Calculated properties

| Crystal | Symmetry | Theory | Remark | Formation energy from the elements [eV/atom] | measured |
|---|---|---|---|---|---|
| Ti3Ir2PdGaAl2 | Amm2 | LAK | - | -0.9 | - |
| Cu2SnAs2 | I-42d | PBEsol+D3 | - | 0.2 | - |
| HfZrTiSnS8 | P2/m | r2SCAN+rVV10 | - | -1.4 | - |
| Mg2HgZnTe4 | Cm | DFT-r2SCAN | doubtful: it includes the strain energy of another functional's geometry | -0.7 | - |
| TlInCdGeS4 | I222 | DFT-r2SCAN | - | -0.5 | - |
| SnHgZn2S4 | I-42m | DFT-HSE06 | - | -0.5 | - |
| Sc4SSe3Te2 | R3m | vdW-DF-cx | doubtful: it includes the strain energy of another functional's geometry | -1.6 | - |
| AuZn3 | Pmm2 | DFT-r2SCAN | - | -0.1 | AuZn3 (Pm-3n): formation enthalpy -93.8 kJ/mol, or -0.243 eV/atom (298 K) |
| Ag3Cd2BiO6 | C2/m | DFT-r2SCAN | - | -0.8 | - |
| NiAgB2F8 | P-3m1 | DFT-PBEsol | - | -2.1 | - |
| YAu | Cmcm | PET-OMat-S (machine-learned potential) | - | -0.9 | - |
| AuAgGe4P4 | P2/c | optPBE-vdW | doubtful: it includes the strain energy of another functional's geometry | 0.2 | - |
| rutile titanium dioxide | P4_2/mnm | DFT-r2SCAN | - | -3.4 | formation enthalpy -912.7 kJ/mol, or -3.153 eV/atom (rutile, 298 K) |
| HgGa2O2Se2 | P1 | DFT-PBEsol | - | -0.9 | - |
| Y2Rh5P2 | P4/mmm | DFT-r2SCAN | - | -1.1 | - |
| Y2Sb | P4/nmm | vdW-DF-cx | - | -0.9 | - |
| YTaGa | P4/nmm | DFT-PBEsol | - | -0.4 | - |
| Sb2GaP2As | I4mm | PBEsol+D3 | doubtful: it includes the strain energy of another functional's geometry | 0.0 | - |
| MoNbV2C3 | R3m | r2SCAN+SOC | doubtful: it includes the strain energy of another functional's geometry | -0.5 | - |
| In4Al3Sb4As3 | Imm2 | PET-OMat-S (machine-learned potential) | - | -0.2 | - |
| Rb2NbBr2I4 | I4/mmm | DFT-HSE06 | doubtful: it includes the strain energy of another functional's geometry | -1.2 | - |
| Ca2MnO3Br | P4/nmm | r2SCAN+D3(BJ) | not the ground state | -2.7 | - |
| Sn2C7Si | Cm | DFT-PBEsol | - | 0.9 | - |
| NaBe4P3 | R-3m | DFT-PBEsol | - | -0.3 | - |